Task: estimate the MS-PBEl result for S substituting for O (site 3 of 4) in V2TiMoO8 in Cmm2 (1 in 16) (remark: doubtful: it includes the strain energy of another functional's geometry).
Answer: substitutional energy 4.07 eV

Q: What does r2SCAN+rVV10 give for the Se(P) defect (next to 2 Al and 2 B) in AlB₂P₂As in C2, No. 5 (on 1 of 12 sublattice sites)?
A: The substitutional energy is 0.54 eV.

Q: What does HSE06 give for the Pt(Cu) defect in Sr₂CuO₃ (distrontium cuprate) in Immm, No. 71 (on 1 of 5 sublattice sites) (remark: doubtful: it includes the strain energy of another functional's geometry)?
A: The substitutional energy is -0.57 eV.

Task: estimate the PBEsol+D3(BJ) result for I substituting for Te in Sn4Sb3Te in Cmmm (1 in 4) (remark: doubtful: it includes the strain energy of another functional's geometry).
Answer: substitutional energy -0.40 eV

Q: What does PBEsol give for Cd substituting for Na in NaLiBa2H6 in P4/mmm (1 in 4)?
A: The substitutional energy is 1.15 eV.

Q: What does TPSS give for Ti substituting for Nb (site 4 of 4) in MgNb4O10 in P1 (1 in 8) (remark: doubtful: it includes the strain energy of another functional's geometry)?
A: The substitutional energy is -1.18 eV.

Q: What does PET-OMat-S (machine-learned potential) give for the Si(P) defect (site 3 of 3) in In₇NP₆ in Cm, No. 8 (on 1 of 12 sublattice sites)?
A: The substitutional energy is 1.58 eV.

Task: estimate the PBEsol result for the Na(K) defect in CsKMgPb in Ama2, No. 40 (on 1 of 8 sublattice sites).
Answer: substitutional energy 0.25 eV